Calculations on La_{Sr} (16-fold site) in Ag11Sr3 [C2/m, no. 12] (sublattice concentration 1/6) with GGA-PBEsol yield a mean density of states in a window of roughly ±0.4 eV centred on E_F of 0.372 states/eV per atom.
With MACE-MPA-0+D3(BJ) (machine-learned potential), we obtain for Sr3ZnTaNbO9 [P3m1] (remark: doubtful: the cell and its end members may not have kept one structure) an energy relative to the composition-weighted average of Sr3ZnTa2O9 and Sr3ZnNb2O9 in their P-3m1 forms of -1.983 meV/atom.